DFT (r2SCAN) predicts that H_i near the HfO₂/GaAs(110) interface (1.7 Å into the amorphous HfO2 from interface 2, the lower (110) face of GaAs against HfO2, bonded to 1 O at charge +1, bonded to 1 Ga + 1 Hf at charge -1) (remark: one site in one model; one charge is only metastable; the H stays a proton, with its electrons on the stack's own atoms; its depth differs with its charge; the same calculation in HSE06 missed its lab check) has a transition level above valence band of GaAs (0/-1) of -0.06 eV.